Simulation summary

r2SCAN gives Co2VIn (P4/mmm) a C_abs/V of a small sphere in water (400–700 nm) of 7.9 μm²/μm³ and a C_abs/V of a small sphere in water (700–1350 nm) of 2.9 μm²/μm³.
r2SCAN+rVV10 predicts that SrSn3Te4 (Cmmm) has a 5s-projected electron count per Sn site in the occupied bands of 1.9, an occupied Sn 5s band centre relative to the VBM of -6.36 eV, a 5p-projected electron count per Sn site in the occupied bands of 1.9, a 5s-projected electron count per Te site in the occupied bands of 1.8, an occupied Te 5s band centre relative to the VBM of -11.44 eV and a 5p-projected electron count per Te site in the occupied bands of 4.6.
r2SCAN gives Ca2TaPt3Ge4 (P-4m2) a 4p-projected electron count per Ge site in the occupied bands of 3.1 and a Ge 4p-band center vs. E_F (occupied states) of -3.62 eV.
r2SCAN predicts that Mo11Cr5 (Pm) has a Mo 4d projected DOS at the Fermi level (states/eV per Mo atom) of 0.27 and a Cr 3d projected DOS at the Fermi level (states/eV per Cr atom) of 0.33.
r2SCAN gives Sr3Ni4In2 (C2/m) a bandwidth of hyperbolic dispersion of 0.00 eV and a ⟨ε_2^inter⟩ (800–2500 nm) of 26.
r2SCAN+U+rVV10 predicts that Tl2MnGeCl6 (R-3) has a net magnetic moment μ of 0.00 μ_B/atom.
r2SCAN gives Mg2In7 (P-31m) a reflectance (λ = 450 nm) of 89 %, a reflectance (λ = 550 nm) of 88 %, a reflectance (λ = 633 nm) of 87 % and a reflectance (λ = 650 nm) of 87 %.
HSE06 gives Rb5PtAs2 (P63/mmc) a maximum absolute local magnetic moment on Pt (atomic-sphere integration) of 0.29 μ_B and a maximum absolute local magnetic moment on As (atomic-sphere integration) of 0.13 μ_B.
r2SCAN gives Ag6AuBi (P-6m2) a mean Bader atomic volume of silver of 17.7 Å^3, a mean Bader atomic volume of gold of 21.6 Å^3 and a mean Bader atomic volume of bismuth of 23.1 Å^3.
r2SCAN+rVV10 gives Cs5AsS4Br2 (Amm2) a minimum arsenic–sulfur bond distance d_min of 2.17 angstrom, a minimum cesium–sulfur bond distance d_min of 3.37 angstrom and a minimum cesium–bromine bond distance d_min of 3.50 angstrom.
r2SCAN predicts that Cs4UO2(CO3)3 (C2/c) has a U-site V_zz of 92.3 ×10²¹ V/m² and an electric field gradient asymmetry η at the uranium nucleus of 0.00.
r2SCAN gives PtZnSn (Pnma) a Pt 5d projected DOS at the Fermi level (states/eV per Pt atom) of 0.22, a Zn 3d projected DOS at the Fermi level (states/eV per Zn atom) of 0.009, a Sn 5s projected DOS at the Fermi level (states/eV per Sn atom) of 0.075 and a Sn 5p projected DOS at the Fermi level (states/eV per Sn atom) of 0.46.